First-principles data

- Cs2HgS2O6 (R-3m): BLYP lowest optical-branch frequency at the BZ center (negative for an imaginary mode) 63.83 cm-1
- CdHgTe₂ (P4̄m2), +2% uniaxial strain along [100]: PET-MAD-S 1.6 (machine-learned potential) lowest optical-branch frequency at the BZ center (negative for an imaginary mode) 26.44 cm-1